Calculated properties

When the neutral hydrogen interstitial in Ba₂LaTi₂O₇ in I4/mmm, no. 139 (calculated in a cell of 24 atoms) is calculated with HSE06, the density of electronic states g(E) within roughly 0.4 eV on either side of the Fermi level is 0.081 states/eV per atom.
We ran PET-MAD-S 1.6 (machine-learned potential) on a substitutional thallium impurity at the indium site (next to 8 In, 2 La and 2 Y) in LaYIn₆ in P4/mmm, no. 123 (1 out of 24) and found that its substitution energy E_sub is 0.27 eV.
When a (001)-oriented Pt₂AuZn₆ surface in C2/m, no. 12 (thickness t = 15.7 Å) is calculated with PBEsol, the surface formation energy is 1.23 J/m^2.
When a (110)-oriented YScAgCu surface in P4mm, no. 99 (thickness t = 9.5 Å) is calculated with r2SCAN, the avg. NN distance r_NN is 2.744 angstrom, the vertical distance between the film's topmost and bottommost nuclei is 7.488 angstrom and the smallest interatomic separation is 2.609 angstrom.
When Pb4ZnCdSn2Te8 in I4/mmm is calculated with r2SCAN, the computed bandgap is 0.00 eV.
We ran PBEsol on a neutral scandium vacancy in ScPt₅Pd₂ in I4/mmm, no. 139 (calculated in a cell of 32 atoms) (remark: doubtful: it relaxed to a cell whose proportions differ from the given one's by over 8%) and found that its density of electronic states g(E) within roughly 0.4 eV on either side of the Fermi level is 0.986 states/eV per atom.
We ran OFR2 on a substitutional phosphorus impurity at the sulfur site in CoAl₂S₄ in I4₁/amd, no. 141 (1 out of 16) (remark: not the ground state; doubtful: the moment doesn't fit the electron count, so bands are partly filled on this k-mesh) and found that its net μ_spin per cell is 11.22 μ_B and its largest atomic spin magnetic moment is 2.330 μ_B.
When S substituting for O (site 1 of 3) in YIrO5 in C2/c (1 in 20) is calculated with HSE06, the density of electronic states g(E) within roughly 0.4 eV on either side of the Fermi level is 0.138 states/eV per atom.